DFT (PBEsol) predicts that cubic Sr6TiO8 (Fm-3m) (remark: doubtful) has a directional harmonic mean hole mass ⟨1/mh*⟩⁻¹ of 1.256 m_e.
DFT (r2SCAN) predicts that Si(In) (site 3 of 4) in orthorhombic In4AlP4As (Imm2) (on 1 of 20 sublattice sites) has an a of 4.116 Å, a length of lattice vector b of 4.131 Å, a unit-cell parameter c of 29.28 Å, a ⟨dNN⟩ (dopant site, 4-fold coordination) of 2.300 Å and a volumetric strain based on volume per atom of -0.900 %.
SevenNet-0 (machine-learned potential) gives the (11-20) surface plane of hexagonal ZrAuIn (P63/mmc) (thickness t = 9.6 Å) an E_surf of 0.8 J/m².
DFT (PBEsol) predicts that the (10-10) surface plane of hexagonal Sc3NiGa3Ge2 (P-62m) (thickness t = 11.4 Å) has an average DOS within approximately ±0.2 eV of the Fermi level of 0.336 states/eV per atom.
WC gives a film with its surfaces parallel to the (100) planes of Au2Cu8Si (around 13 Å in thickness, indices relative to the ordered structure's axes, outermost Au exchanged for Pt) (remark: doubtful) an average DOS within approximately ±0.2 eV of the Fermi level of 0.276 states/eV per atom.
r²SCAN+SOC predicts that the (010) surface plane of monoclinic Sc3Ta2NbC6 (C2/m) (thickness t = 9.5 Å) has a calculated electronic band gap of 0.0 eV.
TASK predicts that triclinic ReSTe (P-1) has an electron band mass of 0.83 m_e.
r²SCAN+D3(BJ) predicts that O(i) (q = 0) in orthorhombic RuRh3Al4 (Pmmm) (32-atom host supercell) has an average DOS within approximately ±0.4 eV of the Fermi level of 0.249 states/eV per atom.
PET-MAD-S 1.6 (machine-learned potential) predicts that F substituting for B in V3B2 (P4/mbm) (1 in 12) has an energy of substitution of 0.8 eV.
hybrid DFT (HSE06) gives monoclinic CaGa4O7 (C2/c) a calculated maximum gap around the Fermi energy of 4.452 eV and a calculated occupied-unoccupied gap of 4.452 eV.
DFT-LDA gives the (11-20) surface plane of hexagonal Nb4B2SnS (P-6m2) (thickness t = 8.2 Å) an average DOS within approximately ±0.2 eV of the Fermi level of 0.631 states/eV per atom.
HSEsol predicts that the (10-10) surface plane of hexagonal Ta2Fe3Ga (P63/mmc) (thickness t = 12.5 Å) has an average DOS within approximately ±0.2 eV of the Fermi level of 0.565 states/eV per atom, an electron spin polarization in an energy window around EF of 21.04 % and a largest on-site spin moment of 3.270 μ_B.
DFT (r2SCAN) predicts that a neutral Sn vacancy in ScZnSn (Pnma) (24-atom cell) has an average outward movement of the atoms coordinating the defect site of -0.353 Å and a largest displacement magnitude among host-lattice atoms of 1.103 Å.
DFT (PBEsol) predicts that the (100) surface plane of tetragonal Ti6MoCu (I4/mmm) (thickness t = 4.3 Å) has an average DOS within approximately ±0.2 eV of the Fermi level of 1.382 states/eV per atom.
SG4 gives the (100) surface plane of tetragonal TiTa (P4/nmm) (thickness t = 11.4 Å) a work function of 3.5 eV.
PET-MAD-S 1.6+D3(BJ) (machine-learned potential) predicts that monoclinic Hf2ZrS4Se2 (C2) has a Hill shear modulus of 21.66 GPa, a Hill-averaged Young's modulus of 53.54 GPa and a νH of 0.236.
hybrid DFT (HSE06) gives Ga(Rh) in hexagonal Sr3RhN3 (P63/m) (on 1 of 4 sublattice sites) an average DOS within approximately ±0.4 eV of the Fermi level of 0.119 states/eV per atom.
r²SCAN-L predicts that a neutral Ga vacancy in CaPd4Ga2Al (R-3m) (32-atom cell) (remark: doubtful) has an average DOS within approximately ±0.4 eV of the Fermi level of 0.415 states/eV per atom.
AM05 gives Te(Si) (site 4 of 5) in 15R-silicon carbide (R3m) (on 1 of 35 sublattice sites) (remark: doubtful: it includes the strain energy of another functional's geometry) an energy of substitution of 6.9 eV.
DFT (r2SCAN) predicts that the (11-20) surface of Ga2PSb (P3m1) (6.1 Å film) has an average nearest-neighbor distance ⟨dNN⟩ of 2.442 Å, a slab thickness d between the centres of the outermost atoms of 4.883 Å and a minimum interatomic distance of 2.295 Å.
rVV10 gives NbW2S3TeSe2 (Cm) a V/N of 21 Å³/atom.
DFT (r2SCAN) gives the (100) surface plane of tetragonal FeRh2Co (I-4m2) (thickness t = 3.6 Å) a work function of 4.6 eV.
DFT (PBEsol) predicts that hexagonal Ca3ZnAl3Ge2 (P-62m) (remark: without LO-TO splitting) has a highest-frequency Γ mode without LO–TO splitting of 284 cm-1.
WC gives Li substituting for In in CdIn2O4 (I41/amd) (1 in 8) a calculated maximum gap around the Fermi energy of 0.997 eV and a calculated occupied-unoccupied gap of 0.000 eV.